DFT results

Task: estimate the r2SCAN+rVV10 result for the etch step (*NH)3SiF + HF(g) + NH3(g) → (*NH)2SiF2 + *NH2 + NH3(g) (HF breaking the Si-N back bond, with NH3 as the proton's relay; NH in place of three of the site's O neighbours) on α-cristobalite SiO2(101) with 4.9 Q3 silanols per nm² (1.63 nm² slab cell).
Answer: length of the Si–F bond formed in the reaction, in the product geometry 1.59 angstrom and length of the N–H bond formed in the reaction, in the product geometry 1.01 angstrom

Q: What does r2SCAN+rVV10 give for the etch step (*Si)2(*SiF)Si• + IF5(g) → (*Si)2(*SiF)SiF + IF4(g) (the dangling bond taking F from IF5) on silicon (100)-(2×1) with a single fluorine on each dimer atom (1.18 nm² slab cell)?
A: The length of the Si–F bond formed in the reaction, in the product geometry is 1.60 angstrom.

Task: estimate the r2SCAN+rVV10 result for the etch step (*N)2SiF2 + COF2(g) → (*N)SiF3 + *N(COF) (COF2 breaking the Si-N back bond; once the site has reacted with 1 HF) on amorphous Si3N4 with surface concentrations [F] = 4.3 nm⁻² and [NH] = 4.3 nm⁻² (at the Si atom initially bonded to two F (1.58, 1.58 Å) and two N (1.72, 1.74 Å), 1.72 Å bond cleaved, 1.16 nm² surface cell) (remark: its edge-sharing tetrahedra may be unusually reactive; one patch of a glass that a learned potential made; one site of one small amorphous model; the surface is metastable, as it has a lower form).
Answer: r(Si–F) (newly formed bond, product) 1.58 angstrom and r(N–C) (newly formed bond, product) 1.37 angstrom